Calculated properties

- tetragonal lithium niobium nitride LiNbN2 [I41/amd]: derived from the RPA on formation and cohesion (on PBEsol's orbitals) RPA formation energy per N atom -1.88 eV
- hexagonal LaB2N3 [P63/mcm]: derived from the RPA on formation and cohesion (on PBEsol's orbitals) RPA formation energy per N atom -2.56 eV